DFT results

r²SCAN gives CdZr2 (space group I4/mmm, no. 139) a formation enthalpy of -0.13 eV per atom.
r2SCAN+rVV10 predicts that C12H14O2 (space group P-1, no. 2) has a stiffness matrix element C24 of 5.7 GPa, a stiffness matrix element C25 of 0.2 GPa, a stiffness matrix element C26 of -3.5 GPa, a stiffness matrix element C34 of 8.1 GPa, a stiffness matrix element C35 of 10.6 GPa and a stiffness matrix element C36 of 6.0 GPa.
r²SCAN predicts that PtZn2Al6 (space group Immm) has an average Bader charge of Pt of -4.42 e, an average Bader charge of Zn of -2.56 e and an average Bader charge of Al of 1.59 e.
r²SCAN gives B6CaW2 (space group Immm, no. 71) a mean atomic volume of 10.4 Å^3/atom.